With DFT (PBEsol), we obtain for Si7 Sn1 (space group Amm2) (with the lattice vectors of GeSi7) (remark: doubtful) a DOS near E_F (about ±0.2 eV) of 0.036 states/eV per atom.

Calculations on Hf1 N5 Ti4 (space group Immm) (at a pressure of 8 GPa) with RPBE yield a computed E_g of 0.00 eV.

Calculations on Al1 B1 N1 P1 (space group P-6m2) with PET-MAD-S 1.6+D3(BJ) (machine-learned potential) yield a minimum optical phonon frequency ω_min at the Γ point (imaginary modes negative) of 48.14 cm-1.

With r2SCAN meta-GGA, we obtain for Al2 In1 Sb3 (space group P3m1) (at a pressure of 4.5 GPa) an electron band mass of 0.32 m_0.

Calculations on Ba4Sb3 (space group I-43d) with r2SCAN meta-GGA (remark: doubtful) yield a DOS near E_F (about ±0.4 eV) of 0.643 states/eV per atom.

With rVV10, we obtain for ZnSnO2 (space group P4mm) (remark: without LO-TO splitting) a highest-frequency Γ mode without LO–TO splitting of 500 cm-1.

Calculations on a sheet of Al2 S1 Se1 with PBE0@PBE yield a computed smallest direct gap of 4.146 eV.

With r2SCAN meta-GGA, we obtain for TaW3GeSi7 (space group Cm) (+4.5% uniaxial strain along [010], other dimensions held) an average distance from each atom to its closest neighbor of 2.620 Å, a smallest first-neighbour distance of silicon of 2.590 Å and a distance from Si to its farthest first-shell neighbor of 2.739 Å.

Calculations on Al1 Cu1 (space group P-6m2) (+2% uniaxial deformation along [1-100]) with DFT (PBEsol) yield a minimum optical phonon frequency ω_min at the Γ point (imaginary modes negative) of 182.8 cm-1.

With rVV10, we obtain for Ta1 Te4 W1 (space group P-6m2) a computed E_g of 0.00 eV.

With DFT (PBEsol), we obtain for Al2 Lu1 O6 Y1 (space group P4/mmm) (at a pressure of 20 GPa) an atomic volume of 9.2 Å³/atom.

Calculations on Ca3Re2CoO9 (space group Cmcm) with PBE+U yield a max. atomic spin moment m_s of 2.700 Bohr magnetons.